[r²SCAN] Cd3Hg2S4Te [Imm2], -3% biaxial strain in the (100) plane: strain energy per atom = 11.97 meV atom⁻¹, average of the two in-plane principal stresses (tension taken as positive) = -2.299 GPa